| crystal | space group | method | onset of strong absorption (10 per μm) [eV] | reflectance at 589 nm [%] | refractive index at 589 nm | extinction coefficient at 589 nm | extinction coefficient at 193 nm |
|---|---|---|---|---|---|---|---|
| In3Ga5P5As3 | Pmm2 | MVS | 2.984 | 28.11 | 3.256 | 0.031 | 2.637 |